First-principles data

| compound | space group | case | theory | N(E) within ~0.2 eV of E_F [states/eV per atom] | E(ε) − E(0) [meV/atom] | avg. in-plane stress (+ = tension) [GPa] |
|---|---|---|---|---|---|---|
| Sc2CH2 | P-3m1, no. 164 | -0.5% (0001) biaxial strain | rMS-RPBEl | 0.114 | 0.576 | -1.402 |